{"compound": "Ta₃Mg₅N₈", "space_group": "R-3m", "method": "r2SCAN+rVV10", "formation enthalpy [eV atom⁻¹]": -1.36}
{"compound": "Ra4In6O13", "space_group": "Iba2", "method": "a search for surface states (r2SCAN)", "computed band gap narrowing due to unoccupied surface states [eV]": 0.00, "computed extension of filled surface states into the gap from the valence band edge [eV]": 0.06, "computed total extent of surface states into the band gap [eV]": 0.06}
{"compound": "Ga₂Ni₆Nd₃", "space_group": "Im-3m", "method": "r2SCAN meta-GGA", "spin polarization P of the electric current (P < 0 for minority spin) [%]": 0.00, "minimum directional plasma frequency [eV]": 2.04, "intraband plasma frequency maximised over crystal directions [eV]": 2.04, "ρ × λ [10⁻¹⁶ Ω m²]": 24.5, "product of bulk resistivity and mean free path along the most favourable axis [10⁻¹⁶ Ω m²]": 24.5, "highest ρλ among the transport axes [10⁻¹⁶ Ω m²]": 24.5}
{"compound": "IrSc₃Si₃", "space_group": "Pnma", "system": "(312)-oriented surface", "method": "r2SCAN meta-GGA", "specific surface energy [J/m^2]": 1.70}
{"compound": "TaCu₃Te₃S", "space_group": "R3m", "method": "HSE06 hybrid DFT", "computed E_gap [eV]": 1.67}
{"compound": "In₅La₃O₁₂", "space_group": "Ia-3d", "method": "r2SCAN meta-GGA", "volume per atom [A^3/atom]": 14.9}
{"compound": "Rh₂NiHf", "space_group": "P4/mmm", "method": "r2SCAN meta-GGA", "maximum atomic magnetic moment μ_max [μB]": 0.64, "Js [T]": 0.20, "spin polarization ratio at the Fermi energy (absolute value) [%]": 1, "energy of the lowest non-ferromagnetic order relative to the ferromagnetic state [meV per magnetic atom]": 13}
{"compound": "Ga₂Mg₃S₆", "space_group": "R3", "method": "HSE06 hybrid DFT", "computed Eg^dir [eV]": 3.21}
{"compound": "Pd₅CaGe₂", "space_group": "Immm", "system": "(103)-oriented surface", "method": "r2SCAN meta-GGA", "remark": "on (103), with the saddle 0.58 eV below the gas", "activation barrier Ea for dissociative adsorption of H₂S(g) calculated with the r2SCAN functional [eV]": 0.00}
{"compound": "InGd₃O₆", "space_group": "Ia-3", "system": "ion: H, by: interstitial, directions: 3", "method": "a learned potential (on structures that it relaxed and DFT didn't)", "energy barrier for interstitial hydrogen migration in three dimensions from a machine-learned interatomic potential [eV]": 0.921}
{"compound": "ZrFeP", "space_group": "Pnma", "method": "r2SCAN+rVV10", "formation enthalpy [eV atom⁻¹]": -1.04}
{"compound": "Ca7ZnF16", "space_group": "F-43m", "system": "no spin", "method": "PBE0", "formation enthalpy [eV atom⁻¹]": -3.87}